Calculated properties

1. BaErAgS3 (C2/m), neutral S vacancy, site 2d at 0 0.5 0.5, S-rich: DFT-r2SCAN defect formation enthalpy ΔH_f 2.45 eV
2. (210)-oriented B1 ZnO surface, outermost layer a half-occupied layer of ZnO, subsurface ZnO, from the bulk band edges: DFT-HSE06 E_vac − E_CBM 3.30 eV; vs experimental value: ZnO (P63mc): electron affinity = 4.4 eV (approximate value)